According to DFT-PBEsol, V2IrNi2Si4 (space group P3m1) (uniaxial strain ∥ [0001]: +2%, transverse dimensions constant) has a nearest-neighbor distance averaged over all atoms of 2.382 Å, a minimum distance from Ni to its nearest neighbors of 2.358 Å and a maximum distance from Ni to its first-shell neighbors of 2.461 Å. At the DFT-PBEsol level, SrNiSb2O6 (space group R3) (at the lattice parameters of SrPdSb2O6) shows a nearest-neighbor distance averaged over all atoms of 2.126 Å and an average distance from the Ni site to its 6 nearest neighbors of 2.275 Å. At the DFT-r2SCAN level, Zr6RuSi2 (space group P-62m) (at the lattice parameters of Zr6RuGa2) shows a nearest-neighbor distance averaged over all atoms of 2.805 Å and an average distance from the Si site to its 9 nearest neighbors of 2.939 Å. At the DFT-r2SCAN level, HfV2In (space group P4/mmm) (at the lattice parameters of HfZr2In) shows a nearest-neighbor distance averaged over all atoms of 3.143 Å and an average distance from the V site to its 12 nearest neighbors of 3.145 Å. According to DFT-r2SCAN, Sr2VGeO6 (space group Fm-3m) (shear strain of +2.25% between the [001] and [110] directions) has a nearest-neighbor distance averaged over all atoms of 2.055 Å. According to DFT-r2SCAN, TaNb7 (space group Immm) (at the lattice parameters of TaMo7) has a nearest-neighbor distance averaged over all atoms of 2.738 Å and a d_avg (Nb site to first-shell neighbours) of 2.817 Å. At the DFT-r2SCAN level, PdTe2 (space group P-3m1) (shear strain of +1.5% between the [0001] and [1-100] directions) shows a nearest-neighbor distance averaged over all atoms of 2.712 Å, a minimum distance from Te to its nearest neighbors of 2.712 Å and a maximum distance from Te to its first-shell neighbors of 2.723 Å. According to DFT-PBEsol, LaGe3 (space group P63/mmc) (at the lattice parameters of EuGe3) has a nearest-neighbor distance averaged over all atoms of 2.782 Å and an average distance from the La site to its 12 nearest neighbors of 3.145 Å. At the rVV10 level, W2VSe4Te2 (space group P3m1) (under biaxial strain of -3% in the (0001) plane, other dimensions fixed) shows a nearest-neighbor distance averaged over all atoms of 2.608 Å, a minimum distance from V to its nearest neighbors of 2.692 Å and a maximum distance from V to its first-shell neighbors of 2.695 Å. According to DFT-r2SCAN, Pd5AuAgIn5 (space group Cm) (under biaxial strain of +1% in the (100) plane, other dimensions fixed) has a nearest-neighbor distance averaged over all atoms of 2.773 Å, a minimum distance from Pd to its nearest neighbors of 2.747 Å and a maximum distance from Pd to its first-shell neighbors of 2.922 Å. According to DFT-r2SCAN, Hf3Zr3GaBi2 (space group P-62m) (under biaxial strain of +4.5% in the (11-20) plane, other dimensions fixed) has a nearest-neighbor distance averaged over all atoms of 2.907 Å, a minimum distance from Hf to its nearest neighbors of 2.745 Å and a maximum distance from Hf to its first-shell neighbors of 3.692 Å. At the DFT-r2SCAN level, SiCoGe (space group Pnma) (uniaxial strain ∥ [010]: +2%, transverse dimensions constant) shows a nearest-neighbor distance averaged over all atoms of 2.319 Å, a minimum distance from Co to its nearest neighbors of 2.275 Å and a maximum distance from Co to its first-shell neighbors of 2.548 Å.